DFT results

FeZnAs in P4/nmm by r2SCAN → volume 15.1 Å³ per atom
Ti3Re3Si2B in P3 by r2SCAN → volume 13.5 Å³ per atom